{"formula": "AlB2", "sg": "P6/mmm", "case": "(11-20) surface, 10.5 Å film", "xc": "DFT (r2SCAN)", "work function [eV]": 4.77}
{"formula": "V2AlC MAX phase", "sg": "P6_3/mmc", "case": "(10-10) surface plane, 7.5 Å thick", "xc": "DFT-PBEsol", "work function [eV]": 4.03}
{"formula": "orthorhombic TiAl2", "sg": "Cmmm", "case": "(010) surface plane, 12.2 Å thick", "xc": "revPBE", "work function [eV]": 3.87}
{"formula": "tetragonal HfWO4", "sg": "I-4m2", "case": "(100) surface plane, 6.0 Å thick", "xc": "DFT-PBE", "work function [eV]": 3.97}
{"formula": "rhombohedral PdAu", "sg": "R-3m", "case": "(11-20) surface plane, 4.3 Å thick", "xc": "DFT-PBE", "work function [eV]": 5.02}
{"formula": "orthorhombic NbCo2SbS2", "sg": "Pmn2_1", "case": "(100) surface plane, 7.2 Å thick", "xc": "DFT-PBE", "work function [eV]": 4.47}
{"formula": "Cs", "sg": "P63/mmc", "case": "(0001) surface, 8.8 Å film", "xc": "DFT-PBEsol", "work function [eV]": 2.09, "measured": "Cs (Im-3m): work function = 1.94 eV (mean of literature values)"}
{"formula": "orthorhombic Ru2Pt", "sg": "Immm", "case": "(010) surface plane, 3.8 Å thick", "xc": "BLYP", "work function [eV]": 4.65}
{"formula": "monoclinic PdTeSe", "sg": "C2/m", "case": "(001) surface plane, 17.3 Å thick", "xc": "DFT-PBE", "work function [eV]": 4.69}
{"formula": "orthorhombic HfTiC", "sg": "Cmmm", "case": "(100) surface plane, 10.6 Å thick", "xc": "DFT-PBE", "work function [eV]": 3.44}
{"formula": "SnSiSe4", "case": "sheet", "xc": "DFT-PBE", "work function [eV]": 5.60}
{"formula": "quaternary Heusler VFeCoAl", "case": "(110) surface plane, 4.0 Å thick", "xc": "DFT (r2SCAN)", "remark": "doubtful", "work function [eV]": 4.50}
{"formula": "LaGa2", "case": "slab model of the (10-11) surface, roughly 9 Å in thickness, outermost Ga sites occupied by Ag", "xc": "DFT-PBE", "work function [eV]": 3.44}
{"formula": "tetragonal CoNi2Si6", "sg": "I4/mmm", "case": "(100) surface plane, 3.8 Å thick", "xc": "DFT (r2SCAN)", "work function [eV]": 4.55}
{"formula": "Ag", "case": "slab model of the (0001) surface, roughly 7 Å in thickness, outermost Ag sites occupied by Au", "xc": "r2SCAN+SOC", "work function [eV]": 4.93}
{"formula": "PtSeTe", "sg": "P3m1", "case": "(11-20) surface, 7.8 Å film", "xc": "optB88-vdW", "work function [eV]": 5.10}
{"formula": "C40 NbSi2", "case": "(0001) surface plane, 6.6 Å thick", "xc": "revPBE", "work function [eV]": 3.94, "measured": "NbSi2 (P6222): work function = 4.34 eV"}
{"formula": "trigonal Hf2ZrC3", "sg": "P-3m1", "case": "(10-10) surface plane, 5.7 Å thick", "xc": "DFT-PBE", "work function [eV]": 4.07}
{"formula": "δ′-Ti2N", "sg": "I4_1/amd", "case": "(001) surface plane, 6.6 Å thick", "xc": "DFT-PBEsol", "work function [eV]": 3.60}
{"formula": "tetragonal LaMn2Ge2", "sg": "I4/mmm", "case": "(101) surface plane, 3.8 Å thick", "xc": "DFT-PBEsol", "work function [eV]": 4.41}
{"formula": "SrFe2As2", "sg": "I4/mmm", "case": "(101) surface, 11.3 Å film", "xc": "DFT (r2SCAN)", "remark": "doubtful", "work function [eV]": 4.37}
{"formula": "Ni3AuIn2", "sg": "I4mm", "case": "(100) surface, 7.8 Å film", "xc": "DFT-PBE", "work function [eV]": 4.46}
{"formula": "IrO2", "sg": "P42/mnm", "case": "(001) surface, 9.5 Å film", "xc": "DFT-PBEsol", "work function [eV]": 5.01}
{"formula": "hexagonal ordered Ta0.5Nb0.5N", "sg": "P-6m2", "case": "(11-20) surface plane, 7.4 Å thick", "xc": "DFT-PBEsol", "work function [eV]": 4.09}